Task: estimate the DFT (PBEsol) result for Li at the Cd position in Ca5Cu2Cd (Fmmm) (1 out of 4).
Answer: ΔE_sub 0.91 eV

Q: What does HSE06 hybrid DFT give for Sn2SiSe4 (Cm)?
A: The enthalpy of formation is -0.42 eV/atom.

Task: estimate the HSE06 hybrid DFT result for Ca3Ni4Cu4 (I-42m).
Answer: density of states N(E) averaged over approximately E_F ± 0.4 eV 0.268 states/eV per atom

Task: estimate the HSE06 hybrid DFT result for Ni at the Co position in LaCoC2 (Cc) (1 out of 8).
Answer: calculated maximum gap around the Fermi energy 0.347 eV and calculated highest occupied to lowest unoccupied eigenvalue gap 0.000 eV